Simulation summary

HSE06 run on C4H10N2O10Zn (C2/c, monoclinic) finished: theoretical E_g (direct) = 5.48 eV, theoretical E_g (with SOC) = 5.46 eV